First-principles data

* oxygen vacancy near the a-Y$_{2}$O$_{3}$/a-SiO$_{2}$ interface, distance to interface 1 = 3.7 Å, in a-Y$_{2}$O$_{3}$, Y coordination number 3: DFT (r2SCAN) (remark: one site in one model; shallow levels aren't counted; a lower structure may be missing) lowest-formation-energy charge state with the Fermi level at the valence band edge of amorphous Y$_{2}$O$_{3}$ 2 e, most stable charge state when E$_{F}$ lies at the CBM of a-Y$_{2}$O$_{3}$ 0.00 e